{"formula": "reduced-density amorphous InGaZnO4 (ρ = 5.24 g cm⁻³)", "case": "Zn atom (neighbours O at 1.91, 1.98, 2.01 and 2.09 Å; nearest metal Zn at 3.11 Å; 2.3 Å from the defect) at an O vacancy (charge +2; the missing O was bonded to 2 In and 1 Zn; nearest metals In at 2.0 Å, In at 2.1 Å, Zn at 2.3 Å, Ga at 3.1 Å and Zn at 3.2 Å)", "xc": "LAK ΔSCF on r2SCAN geometries", "remark": "not checked against measurements; a learned potential made the glass; includes a lasting rearrangement of the glass; without the cell's charged background, about 0.2 eV higher per unit of positive charge", "core-level Zn 2p binding-energy shift (relative to its element's mean in the defect-free film) [eV]": 0.11}